- FeGa2Te4 in P-42m, -3.6% uniaxial strain along [001]: GGA-PBEsol (remark: not the ground state) net magnetization 0.55 μB per atom
- Eu$_2$SeTe in No. 59: HSE06 hybrid DFT net magnetization 3.50 μB per atom
- MnFe2ZnN in P4/mmm: HSE06 hybrid DFT net magnetization 1.72 μB per atom
- ScTiMn$_4$ in No. 216, biaxially strained by -1% in the (111) plane: GGA-PBEsol net magnetization 0.25 μB per atom
- MgPt$_2$Ni in No. 65, sheared by +6.75% between the [010] and [100] axes: r2SCAN+SOC net magnetization 0.26 μB per atom
- Mn$_5$S$_4$Se in No. 8: r2SCAN meta-GGA (remark: not the ground state) net magnetization 2.50 μB per atom
- ScSbNi$_2$O$_6$ in No. 146: SCAN+rVV10 (remark: not the ground state) net magnetization 0.40 μB per atom
- HfFe$_5$ in No. 216, +2.4% axial strain in the [110] direction: OFR2 net magnetization 1.86 μB per atom
- FePt$_2$In in No. 123: r2SCAN+rVV10 (remark: not the ground state) net magnetization 0.92 μB per atom
- Sc2CrN3 in C2/m: r2SCAN meta-GGA net magnetization 0.00 μB per atom
- TiAg in No. 51, biaxially strained by +1.2% in the (010) plane: LDA+SOC net magnetization 0.16 μB per atom
- NiGaO3 in P63/mmc, -0.5% biaxial strain in the (11-20) plane: HSEsol net magnetization 0.20 μB per atom
- VPtSSe$_3$ in No. 6: OFR2 net magnetization 0.17 μB per atom
- CrCu5 in Cmmm: WC net magnetization 0.00 μB per atom
- Nd3SnN in Pm-3m: AM05+U+SOC net magnetization 1.85 μB per atom
- HgMn4S2Te3 in R3m: r2SCAN meta-GGA (remark: not the ground state) net magnetization 2.00 μB per atom